When spinel ZnGa2O4 (+0.8% uniaxial deformation along [001]) is calculated with GLLB-SC (remark: doubtful), the hole mass (harmonic mean over directions) is 1.693 m_e. When PtNi3 intermetallic [I4/mmm] (FM spin arrangement) is calculated with LDA, the net magnetic moment is 0.55 μB/atom. In experiments on Ni0.75Pt0.25 (alloy), the saturation moment per atom is 0.44 μB.